First-principles data

crystal & symmetry & system & theory & remark & result \\
\hline
cubic WMn2Si & Fm-3m & (110) facet, 8.1 Å film & HISS & - & density of states within about 0.2 eV of the Fermi level 0.267 states/eV per atom; spin polarisation near the Fermi level 24.60 %; largest spin moment on one atom 3.446 μB \\
CuPSe & Pnma & (001) surface, 10.7 Å film & r2SCAN-L & - & density of states within about 0.2 eV of the Fermi level 0.504 states/eV per atom \\
Ni2Si & - & thin film exposing the (100) face, about 8 Å thick, with Co for the outermost Ni & DFT (r2SCAN) & - & density of states within about 0.2 eV of the Fermi level 0.321 states/eV per atom; spin polarisation near the Fermi level 20.91 %; largest spin moment on one atom 1.574 μB \\
tetragonal MnCoCdSi & P4mm & (110) facet, 5.8 Å film & DFT (PBEsol) & - & density of states within about 0.2 eV of the Fermi level 0.778 states/eV per atom; spin polarisation near the Fermi level -20.84 %; largest spin moment on one atom 3.105 μB \\
tetragonal V5W2Cr & I4/mmm & (100) facet, 6.3 Å film & DFT (r2SCAN) & - & density of states within about 0.2 eV of the Fermi level 1.275 states/eV per atom \\
orthorhombic Pt2Cu & Cmcm & - & MS1 & - & density of states within about 0.2 eV of the Fermi level 0.958 states/eV per atom \\
RhPdBi4 & P4/mmm & (101) surface, 11.6 Å film & HSE12s & doubtful: the k-mesh, or the interpolation on it, may be too coarse & density of states within about 0.2 eV of the Fermi level 0.374 states/eV per atom \\
orthorhombic V5Ni & Cmmm & - & v2-sregTM & - & density of states within about 0.2 eV of the Fermi level 1.143 states/eV per atom \\
tetragonal FePtCu2 & P4mm & (110) facet, 7.6 Å film & hybrid DFT (HSE06) & - & density of states within about 0.2 eV of the Fermi level 0.330 states/eV per atom; spin polarisation near the Fermi level -35.35 %; largest spin moment on one atom 3.467 μB \\
orthorhombic SrLaAu3 & Cmcm & (110) facet, 7.9 Å film & DFT (PBEsol) & - & density of states within about 0.2 eV of the Fermi level 0.660 states/eV per atom \\
hexagonal Zr2Ga & P63/mmc & (10-10) facet, 4.2 Å film & hybrid DFT (HSE06) & - & density of states within about 0.2 eV of the Fermi level 1.218 states/eV per atom \\
Ti2Mo2Ru & I4/mmm & - & hybrid DFT (HSE06) & - & density of states within about 0.2 eV of the Fermi level 0.401 states/eV per atom \\